formula; symmetry; functional; total magnetic moment per atom [μB per atom]
orthorhombic Mg1 Zr8; Cmcm; DFT-PBEsol; 0.00
rhombohedral Bi1 Te3 Y4; R-3m; r2SCAN+rVV10; 0.00
tetragonal In5 La1 Pd1; P4/mmm; r2SCAN+rVV10; 0.00
orthorhombic Nb2 Ta1 W2; Cmcm; r2SCAN+rVV10; 0.00